We ran rev-vdW-DF2//r²SCAN+rVV10 on the reaction GeH3* → GeH2* + H* (decomposition of an adsorbed fragment; the group's H moves to a surface Si atom that is three or more bonds from its site, and its Ge atom bonds to a surface Si atom that is bonded to its site) at the two atoms of one dimer (Si-GeH3 and Si-H) on otherwise clean Si(001)-2×1 with its in-plane lattice constant strained by −1.5% (2.29 nm² simulation cell) (remark: r2SCAN+rVV10 missed its lab check on barriers; a bare dimer is flat rather than buckled in some state; a lower path may exist; its electronic state is in doubt; other bonds change too; the path was followed in a higher electronic state) and found that its activation barrier is 0.76 eV, its reverse barrier is 0.60 eV and its overall barrier (largest rise from any state to a later one) is 0.76 eV. When the reaction HBpin → B(pin)* + H* (HBpin = pinacolborane) on pristine Cu(111) (0.88 nm² periodic slab model) is calculated with RPBE//r²SCAN+rVV10 (remark: r2SCAN+rVV10 missed its lab check on barriers), the activation barrier (from the adsorbed state) is 0.64 eV and the transition-state energy (relative to the separated reactants) is 1.26 eV. We ran r²SCAN+rVV10 on the etch step (*CH2)2(*O)SiF + HCl(g) → (*CH2)(*O)SiClF + *CH3 (HCl breaking the Si-C back bond; CH2 in place of two of the site's O neighbours) on hydroxylated α-cristobalite SiO2(101) with 4.9 single silanols per nm² (in-plane supercell area: 1.63 nm2) (remark: this method missed its lab check on barriers) and found that its activation barrier (from the adsorbed state) is 1.99 eV, its transition-state energy (relative to the separated reactants) is 1.48 eV and its reverse barrier is 1.53 eV. We ran r²SCAN+rVV10 on the reaction N-Hf(C5H5)(NMe2)2* + N2H4 → N-Hf(C5H5)(NMe2)(NHNH2)* + HNMe2 (co-reactant's ligand exchange; following N-H* + HfCp(NMe2)3 → N-Hf(C5H5)(NMe2)2* + HNMe2; the grafted Hf is bonded to one NH of the surface) on β-Si3N4(0001) with 6.0 NH2 and 6.0 NH per nm² (1.50 nm² cell) (remark: this method missed its lab check on barriers) and found that its activation barrier (from the adsorbed state) is 0.93 eV, its transition-state energy (relative to the separated reactants) is 0.39 eV, its reverse barrier (from the adsorbed products) is 0.48 eV and its overall barrier (largest rise from any state to a later one, desorption included) is 0.93 eV. When the reaction SiH2Cl* → SiH* + HCl(g) (elimination from an adsorbed fragment; the group's Cl leaves with one of its own H atoms) at the two atoms of one dimer (Ge-SiH2Cl and Ge-H) on otherwise H-covered Si(001) with a (2×1) reconstruction (2.36 nm² simulation cell) is calculated with ωB97M-V//r²SCAN+rVV10 (remark: not checked against measurements), the activation barrier (from the start of the path) is 3.19 eV, the reverse barrier (from the adsorbed products) is 0.48 eV and the overall barrier (largest rise from any state to a later one, desorption included) is 3.19 eV. When the reaction MoCl5 → MoCl4* + Cl* at a full inhibitor layer of acetic acid (bound by AcOH → C2H3O2* + ½ H2; 7.6 per nm²) on bare Ru(0001) (1.57 nm² cell) is calculated with optB88-vdW//r²SCAN+rVV10 (remark: not checked against measurements; the adsorbed precursor is ionized, so this holds only at about one per cell; the inhibitors move aside, over an unknown barrier), the activation barrier (from the adsorbed state) is 2.37 eV. When the reaction O-H* + Ru(cymene)(chd) → O-Ru(chd)(cymene·H)* (Ru(cymene)(chd) = (1,3-cyclohexadiene)(p-cymene)ruthenium) on non-crystalline Al2O3 with 7.2 surface OH groups per square nanometer (1.11 nm² periodic slab model) is calculated with r²SCAN+rVV10 (remark: this method missed its lab check on barriers; a lower path may exist; an approximate top, which may be no true saddle; crowded by its periodic images; includes a surface proton's move; one patch of a glass that a learned potential made; the slab has a lower form), the activation barrier (from the adsorbed state) is 2.09 eV. When the reaction C3H9OSi* + H* → C3H10OSi at a full inhibitor layer of (dimethylamino)trimethylsilane (bound by SiMe3(NMe2) + H* → SiC3H9* + C2H7N; 2.8 per nm²) on Cu2O(100) with 5.6 bridging OH per nm² (a model of copper's native oxide) (1.43 nm² cell) is calculated with r²SCAN+rVV10 (remark: this method missed its lab check on layers' densities and losses; a lower path may exist; an unconfirmed saddle), the activation barrier is 1.89 eV.